Simulation summary

r2SCAN predicts that In2SnSe4 [P-3m1] has a net magnetic moment μ of 0.00 μ_B/atom. r2SCAN predicts that Na8CaPd [Cmcm] has a net magnetic moment μ of 0.00 μ_B/atom. HSE06+D3 gives HfSeS2 [P21/m] a net magnetic moment μ of 0.00 μ_B/atom. r2SCAN gives copper antimony ditelluride (CuSbTe2) [P3m1] a net magnetic moment μ of 0.00 μ_B/atom. r2SCAN gives Rb4Zn6Ga4SiBi12 [I-43m] a net magnetic moment μ of 0.00 μ_B/atom. r2SCAN predicts that Mg2Si5N8 [Cc] has a net magnetic moment μ of 0.00 μ_B/atom. B3LYP gives Pb2SiO4 [P21/c] a net magnetic moment μ of 0.00 μ_B/atom. r2SCAN predicts that ZnBe2V2O8 [P-3] has a net magnetic moment μ of 0.00 μ_B/atom.